Calculated properties

* Si (silicon), substitutional gallium adjacent to carbon at an interstitial site, net magnetization 1 μB (q = 0), 0 μB (q = -1), metastable geometry for q = -1: r2SCAN meta-GGA (remark: such values missed their lab check) emission FWHM at 0 K for hole capture in charge state -1 0.11 eV
* TiN(111) covered by a complete O layer continuing the N sublattice, with H on one third of the O atoms, Mo(CO)6 adsorbed, surface cell area 0.93 nm²: r2SCAN+rVV10 μ_cell(after adsorption) − μ_cell(before adsorption), positive for the positive end outward 0.17 e Å, adsorption-induced change in work function, ΔW -0.34 eV, ZPE correction to E_ads 0.02 eV, harmonic adsorption entropy at 250 °C and 1 bar -171 J/(mol K)
* gas-phase reaction [GaMe2Cl]2 → 2 GaMe2Cl: a collision-limit estimate on ωB97M(2)//PBE0-D3(BJ) (remark: not checked against measurements) log10 of an upper bound on the high-pressure rate constant in s⁻¹ at 200 °C 6.9, log10 of an upper bound on the high-pressure rate constant in s⁻¹ at 300 °C 8.9, log10 of an upper bound on the high-pressure rate constant in s⁻¹ at 400 °C 10.3
* 7.6×10²⁰ cm⁻³ Sn-doped SiC (polytype 3C, F-43m, C-site dopant fraction 1.56%), without spin-orbit coupling, periodic arrangement of neutral dopant atoms, undoped bulk r2SCAN cell dimensions: LAK on r2SCAN geometries (remark: not checked against measurements) host-core-aligned shift of the valence band maximum (VBM) with doping -0.132 eV, unfolded weight at the valence band edge E_v 83 %, tin character of the valence band edge 1.4 %, host-core-aligned shift of the conduction band minimum (CBM) with doping -0.040 eV, spectral weight P_Km(k) of the conduction band edge state 97 %, percentage contribution of tin to the conduction band minimum (CBM) 2.0 %
* short-circuited Ta(110)/wurtzite GaN(0001)/Ta(110) capacitor, 8 cation planes thick, bcc Ta strained to fit the film, single domain: RPBE on r2SCAN+rVV10 geometries (remark: not checked against measurements; an interface reacted; carriers spilled into the film in r2SCAN+rVV10, so barriers and fields reflect a pinned band edge, not the interface) E_⊥ in the film (normal to the film plane, negative if opposing P) 7.3 MV/cm
* gaseous TiCl2(OH), name: dichloro(hydroxo)titanium: ωB97X-D3(BJ) stockholder (Hirshfeld) charge on Ti 0.55 e, Hirshfeld (stockholder) charge of each Cl atom -0.20 e, sum of Hirshfeld atomic charges over the OH ligand -0.14 e, Hirshfeld spin population on the Ti atom 0.99, Hirshfeld spin density on each chlorine atom 0.01, spin population (Hirshfeld) of the hydroxido ligand 0.00
* free-standing (001) slab of polar orthorhombic (Pca21) ZrO2 with 2 cation layers, polar axis [001], substitutions of 2 F for one O, 2 per side per 27 Å², surfaces named by the polarization before relaxation: PBEsol on r2SCAN+rVV10 geometries (remark: not checked against measurements; the film left that phase as it relaxed, and what it became depends on the search; rough, as the bare film leaves this phase) substitution energy per O replaced with 2 F, relative to the clean slab, with HF as reactant and H2O as by-product (negative if exothermic) -2.167 eV
* 4H-silicon carbide, substitutional chlorine impurity at the carbon site adjacent to a silicon-on-carbon antisite, 4H polytype, charge +1, Cs symmetry, local vibrational mode: the highest of 3, in a phonon gap: r2SCAN meta-GGA (remark: its lab check passed, but had no case like this; the structure may be metastable in r2SCAN) harmonic vibrational frequency shift on substituting ³⁰Si for the defect's ²⁸Si -10.9 cm-1
* an isolated pair of neutral F and Fe atoms, lowest electronic state found, relative to the separate atoms: scalar-relativistic ωB97M-V (remark: not checked against measurements) interatomic potential at 0.125 Å 11316.2 eV, interatomic potential at 0.15 Å 8186.4 eV, interatomic potential at 0.2 Å 4647.7 eV, interatomic potential at 0.25 Å 2883.4 eV, interatomic potential at 0.3 Å 1923.9 eV, interatomic potential at 0.35 Å 1346.8 eV
* low-cristobalite SiO2(101) carrying 4.9 single silanol (≡Si–OH) sites per nm², etch step (*O)HfF3 + HCl(g) → *OH + HfClF3(g) (HCl breaking the last Hf-O back bond; once the site has reacted with 2 HF; Hf in place of the reacting Si atom; the site also has a dative bond to *OH), cell area 1.63 nm²: rev-vdW-DF2//r2SCAN+rVV10 (remark: r2SCAN+rVV10 missed its lab check on barriers; a higher saddle may lie on the way; the products lie above the transition state; the reference surface relaxed to a lower form; the saddle covers only a later part of the step) forward barrier from the adsorbed state 0.56 eV, transition-state energy relative to the separated reactants 0.26 eV, overall barrier height (greatest energy of any state above any preceding one, desorption steps included) 1.26 eV
* isolated neutral Co–Pd atom pair, lowest electronic state found, relative to the separated-atom limit: scalar-relativistic PBE0 (remark: not checked against measurements) interatomic potential at 1.3 Å 28.43 eV, interatomic potential at 1.4 Å 17.34 eV, interatomic potential at 1.5 Å 10.08 eV, interatomic potential at 1.6 Å 5.464 eV, interatomic potential at 1.8 Å 0.716 eV, interatomic potential at 2 Å -1.185 eV
* adsorbed SiH3Cl on clean CoSi2(111) with a Si–Co–Si triple layer as the outermost layer, molecular adsorption, coverage 0.91 nm⁻²: r2SCAN+rVV10 (remark: at best metastable, as a reacted form is lower in r2SCAN+rVV10) sum of the net atomic Bader charges over the adsorbate -0.03 e, adsorbate-induced work function change -0.12 eV
* gas-phase reaction WO2(OEt)2 → WO2(OEt) + OEt: CCSD(T)//PBE0-D3(BJ) (remark: not checked against measurements) bond strength as the dissociation enthalpy at T = 298 K 449.7 kJ/mol
* bare Ru(0001), reaction C3H7O* → C3H6O + H* at a full inhibitor layer of isopropanol (bound by iPrOH → C3H7O* + ½ H2; 3.8 per nm²), 1.57 nm² cell: r2SCAN+rVV10 d_TS(C–H) of the bond cleaved in the reaction 1.79 angstrom, O-Ru interatomic distance at the TS geometry (min. of 3 bonds broken in the reaction) 2.14 angstrom, longest oxygen–ruthenium distance in the transition state among the 3 such bonds broken in the reaction 3.33 angstrom, lower limit on the imaginary-mode wavenumber at the TS 470 cm-1, ZPE contribution to the barrier height -0.21 eV
* GaN (gallium nitride), substitutional aluminum impurity at the gallium site adjacent to a gallium-site vacancy, charge -2, spin 1/2, about C1 symmetry, nucleus: N with 4 Ga at 1.94 to 1.96 Å, 2.97 Å from the atom with the most spin: r2SCAN on HSE06 geometries ¹⁴N nuclear quadrupole coupling constant -0.05 MHz, Voronoi spin population of the atom 0.038 electrons
* one Ag atom on free-standing monolayer 1H-TaS2 with O in place of one S of the upper face, where it lands from below: rev-vdW-DF2 (remark: the same calculation in r2SCAN+rVV10 missed its lab check) signed height from the midplane of the layer, positive above -3.19 angstrom